Computed values

1. the aqueous cleavage of the Cd-Te bond of Cd(OH)(H2O)2-TeH (a cluster model of CdTe) by water, 3 further explicit waters, in pure water, hydrolysis: ωB97M-V/C-PCM//B3LYP-D4 (remark: this method missed its lab check; the change with temperature is unreliable; the metal has fewer neighbors than in many solids, so may react far more easily than its film; the metal may hold too few waters; ωB97M-V's barriers on metals are below measured ones) log₁₀(k_TST/s⁻¹) per bond (pure H₂O, 80 °C) 2.8, log₁₀(k_TST/s⁻¹) per bond (pure H₂O, 160 °C) 4.0
2. cleavage of the Zr–O bond by H2O2 (O–O bond retained) in water for the Zr(OH)3-OZr(OH)3 cluster model of ZrO2, 3 further explicit waters, etchant at 1 mol/L, a path on which the metal first binds the new group: LC-ωPBE-D3(BJ)/SMD//B3LYP-D4 (remark: this method missed its lab check; the change with temperature is unreliable; the metal has fewer neighbors than in many solids, so may react far more easily than its film; the metal may hold too few waters; ωB97M-V's barriers on metals are below measured ones; forms with a further bridge, which can be much lower, were left out) log10 of the per-bond transition state theory rate in s⁻¹ at 80 °C in 1 M etchant 4.9
3. the aqueous cleavage of the Si-O bond of Si(CH2CH2CF3)(CH3)2-OSiH3 (a cluster model of a silylated oxide or low-k film) by water, 3 further explicit waters, in pure water, associative path: r2SCAN-D4/SMD//B3LYP-D4 (remark: this method missed its lab check; the change with temperature is unreliable) log₁₀(k_TST/s⁻¹) per bond (pure H₂O, 80 °C) -9.8, log₁₀(k_TST/s⁻¹) per bond (pure H₂O, 160 °C) -7.3
4. oxidation of the Ge–Si bond in Ge(SiH3)3-SiH3 (a cluster model of SiGe) by aqueous H2O2 in the presence of F⁻, 3 further explicit waters, etchant at 1 mol/L, its parts already together, multistep oxidation: LC-ωPBE-D3(BJ)/SMD//B3LYP-D4 (remark: this method missed its lab check; the change with temperature is unreliable; ωB97M-V's barriers for Ge and SiGe are far above those from measured etch rates) log10 of the reaction rate per bond in 1/s from the Eyring equation at 80 °C with the preassociated etchant complex at 1 M -6.8
5. aqueous-phase scission of the silicon–oxygen bond in SiF3-OSiH3 (a molecular model for SiO2) by H3PO4, 2 further explicit waters, etchant at 1 mol/L, associative path: PBE0-D3(BJ)/SMD//B3LYP-D4 (remark: this method missed its lab check; the change with temperature is unreliable) log10 of the per-bond transition state theory rate in s⁻¹ at 80 °C in 1 M etchant 3.3, log10 of the per-bond transition state theory rate in s⁻¹ at 160 °C in 1 M etchant 3.3
6. cleavage of the In–O bond by H2O2 (O–O bond retained) in water for the InF2(H2O)-OIn(OH)2(H2O) cluster model of In2O3, 3 further explicit waters, etchant at 1 mol/L, a path on which the metal first binds the new group: LC-ωPBE-D3(BJ)/SMD//B3LYP-D4 (remark: this method missed its lab check; the change with temperature is unreliable; a structure keeps a stray imaginary mode; the metal has fewer neighbors than in many solids, so may react far more easily than its film; the metal may hold too few waters; ωB97M-V's barriers on metals are below measured ones; forms with a further bridge, which can be much lower, were left out) log10 of the per-bond transition state theory rate in s⁻¹ at 80 °C in 1 M etchant 6.4
7. hydrolysis of the Al–P bond in the AlP cluster model AlCl2(H2O)-PH2 by H2O in aqueous solution, 3 further explicit waters, in pure water, hydrolysis: DLPNO-CCSD(T)/CBS//B3LYP-D4 plus ωB97M-V/SMD solvation (remark: this method missed its lab check; the change with temperature is unreliable; the metal has fewer neighbors than in many solids, so may react far more easily than its film; the metal may hold too few waters; ωB97M-V's barriers on metals are below measured ones) log₁₀(k_TST/s⁻¹) per bond (pure H₂O, 80 °C) 6.4, log₁₀(k_TST/s⁻¹) per bond (pure H₂O, 160 °C) 6.0
8. wet-etch step in which HF, with H3O⁺ present, breaks the Si-Si bond of SiH2-Si on an edge of a ten-atom silicon cluster terminated by H (cluster model of the (100) Si face), in aqueous solution, 3 further explicit waters, etchant at 1 mol/L, its parts already together, direct path with no adduct: LC-ωPBE-D3(BJ)/SMD//B3LYP-D4 (remark: this method missed its lab check; the change with temperature is unreliable) log10 of the reaction rate per bond in 1/s from the Eyring equation at 80 °C with the preassociated etchant complex at 1 M -10.1
9. the aqueous cleavage of the Si-O bond of Si(OSiH3)2(OH)-OH (a cluster model of SiO2) by OH⁻, 3 further explicit waters, etchant at 1 mol/L, associative path: ωB97M-V/C-PCM//B3LYP-D4 (remark: this method missed its lab check; the change with temperature is unreliable) log10 of the per-bond transition state theory rate in s⁻¹ at 80 °C in 1 M etchant 4.8
10. cleavage of the Si–O bond of Si(CH3)2(OH)–OSi(OH)3 in water by HO2⁻ acting without breaking its own O–O bond (cluster model of a low-k organosilicate dielectric), 3 further explicit waters, etchant at 1 mol/L, associative path: PBE0-D3(BJ)/SMD//B3LYP-D4 (remark: this method missed its lab check; the change with temperature is unreliable) log10 of the per-bond transition state theory rate in s⁻¹ at 80 °C in 1 M etchant 2.1
11. F⁻ attack on an AlF2(H2O)-NHAl(OH)2(H2O) cluster representing AlN with Al–N bond rupture in aqueous medium, 3 further explicit waters, etchant at 1 mol/L, a path on which the metal first binds the new group: r2SCAN-D4/SMD//B3LYP-D4 (remark: this method missed its lab check; the change with temperature is unreliable; the metal has fewer neighbors than in many solids, so may react far more easily than its film; the metal may hold too few waters; ωB97M-V's barriers on metals are below measured ones; forms with a further bridge, which can be much lower, were left out) log10 of the per-bond transition state theory rate in s⁻¹ at 80 °C in 1 M etchant 5.8
12. F⁻ attack on a Si(GeH3)(OH)2-GeH3 cluster representing SiGe with Si–Ge bond rupture in aqueous medium, 2 further explicit waters, etchant at 1 mol/L, associative path: LC-ωPBE-D3(BJ)/SMD//B3LYP-D4 (remark: this method missed its lab check; the change with temperature is unreliable; ωB97M-V's barriers for Ge and SiGe are far above those from measured etch rates) log10 of the per-bond transition state theory rate in s⁻¹ at 80 °C in 1 M etchant 6.4
13. the aqueous cleavage of the Si-C bond of Si(OH)3-CH3 (a cluster model of a low-k organosilicate) by HF, no further explicit waters, etchant at 1 mol/L, associative path: DLPNO-CCSD(T)/CBS//B3LYP-D4 plus ωB97M-V/SMD solvation (remark: this method missed its lab check; the change with temperature is unreliable) log10 of the per-bond transition state theory rate in s⁻¹ at 80 °C in 1 M etchant -12.9
14. hydrolysis of the Ge-Ge bond in Ge(GeH3)(OH)2-GeH3 (a cluster model of germanium) in aqueous solution, 2 further explicit waters, in pure water, direct path with no adduct: ωB97M-V/C-PCM//B3LYP-D4 (remark: this method missed its lab check; the change with temperature is unreliable; ωB97M-V's barriers for Ge and SiGe are far above those from measured etch rates) log₁₀(k_TST/s⁻¹) per bond (pure H₂O, 80 °C) -10.8, log₁₀(k_TST/s⁻¹) per bond (pure H₂O, 160 °C) -8.1
15. Si–Ge bond oxidation in Si(GeH3)2(OH)-GeH3 (SiGe cluster model) by aqueous H2SO5, 3 further explicit waters, etchant at 1 mol/L, its parts already together, multistep oxidation: LC-ωPBE-D3(BJ)/SMD//B3LYP-D4 (remark: this method missed its lab check; the change with temperature is unreliable; ωB97M-V's barriers for Ge and SiGe are far above those from measured etch rates) log10 of the reaction rate per bond in 1/s from the Eyring equation at 80 °C with the preassociated etchant complex at 1 M -2.5, log10 of the reaction rate per bond in 1/s from the Eyring equation at 130 °C with the preassociated etchant complex at 1 M -1.7
16. the aqueous cleavage of the In-O bond of In(OH)2(H2O)-OSn(OH)3 (a cluster model of an oxide of In, Ga, Zn or Sn, such as IGZO or ITO) by HF2⁻, 3 further explicit waters, etchant at 1 mol/L, a path on which the metal first binds the new group: PBE0-D3(BJ)/SMD//B3LYP-D4 (remark: this method missed its lab check; the change with temperature is unreliable; the metal has fewer neighbors than in many solids, so may react far more easily than its film; the metal may hold too few waters; ωB97M-V's barriers on metals are below measured ones; forms with a further bridge, which can be much lower, were left out) log10 of the per-bond transition state theory rate in s⁻¹ at 80 °C in 1 M etchant 5.7
17. hydrolysis of the Si–C bond of Si(CH3)(OH)2-CH3 (a low-k organosilicate cluster model) in aqueous solution, 3 further explicit waters, in pure water, dissociative path: r2SCAN-D4/SMD//B3LYP-D4 (remark: this method missed its lab check; the change with temperature is unreliable) log₁₀(k_TST/s⁻¹) per bond (pure H₂O, 80 °C) -14.5, log₁₀(k_TST/s⁻¹) per bond (pure H₂O, 160 °C) -11.0
18. In–N bond cleavage in In(NH2)2(NH3)-NHIn(NH2)2(NH3) (a cluster model of InN) by OH⁻ in aqueous solution, 3 further explicit waters, etchant at 1 mol/L, hydrolysis: r2SCAN-D4/SMD//B3LYP-D4 (remark: this method missed its lab check; the change with temperature is unreliable; the metal has fewer neighbors than in many solids, so may react far more easily than its film; the metal may hold too few waters; ωB97M-V's barriers on metals are below measured ones; forms with a further bridge, which can be much lower, were left out) log10 of the per-bond transition state theory rate in s⁻¹ at 80 °C in 1 M etchant 6.4
19. the aqueous cleavage of the Si-O bond of Si(OH)2-O in the ring Si(OH)2O(SiH2O)2 (a cluster model of strained SiO2) by HF with H3PO4, 3 further explicit waters, etchant at 1 mol/L, its parts already together, associative path: PBE0-D3(BJ)/SMD//B3LYP-D4 (remark: this method missed its lab check; the change with temperature is unreliable) log10 of the reaction rate per bond in 1/s from the Eyring equation at 80 °C with the preassociated etchant complex at 1 M 3.3, log10 of the reaction rate per bond in 1/s from the Eyring equation at 160 °C with the preassociated etchant complex at 1 M 3.1
20. F⁻(aq) cleavage of Si-O in Si(CF3)(OH)2-OSiH3, a model cluster for a low-k film or a monolayer of silane, 3 further explicit waters, etchant at 1 mol/L, associative path: PBE0-D3(BJ)/SMD//B3LYP-D4 (remark: this method missed its lab check; the change with temperature is unreliable) log10 of the per-bond transition state theory rate in s⁻¹ at 80 °C in 1 M etchant 2.4
21. H3O⁺-mediated Si–O bond hydrolysis in Si(OSiH3)F2–OSiH3 (SiO2 cluster model) in aqueous solution, 1 further explicit water, etchant at 1 mol/L, associative path: r2SCAN-D4/SMD//B3LYP-D4 (remark: this method missed its lab check; the change with temperature is unreliable; with so few waters the barrier may be far off) log10 of the per-bond transition state theory rate in s⁻¹ at 80 °C in 1 M etchant -4.1, log10 of the per-bond transition state theory rate in s⁻¹ at 160 °C in 1 M etchant -2.6
22. the aqueous oxidation of the Si-C bond of Si(OH)2F-CH3 (a cluster model of a low-k organosilicate) by HO2⁻, 3 further explicit waters, etchant at 1 mol/L, multistep oxidation: r2SCAN-D4/SMD//B3LYP-D4 (remark: this method missed its lab check; the change with temperature is unreliable) log10 of the per-bond transition state theory rate in s⁻¹ at 80 °C in 1 M etchant 2.8
23. breaking of the Si-N bond by F⁻(aq) in silicon nitride modeled as the cluster Si(NH2)3-NH2, 1 further explicit water, etchant at 1 mol/L, associative path: PBE0-D3(BJ)/SMD//B3LYP-D4 (remark: this method missed its lab check; the change with temperature is unreliable; with so few waters the barrier may be far off; ωB97M-V's Si-N barriers are far below those from measured etch rates) log10 of the per-bond transition state theory rate in s⁻¹ at 80 °C in 1 M etchant 2.3
24. the aqueous cleavage of the Ge-Ge bond of GeH2(GeH3)-GeH3 (a cluster model of germanium) by HF2⁻, 2 further explicit waters, etchant at 1 mol/L, direct path with no adduct: PBE0-D3(BJ)/SMD//B3LYP-D4 (remark: this method missed its lab check; the change with temperature is unreliable; a lower path may exist; ωB97M-V's barriers for Ge and SiGe are far above those from measured etch rates) log10 of the per-bond transition state theory rate in s⁻¹ at 80 °C in 1 M etchant -11.4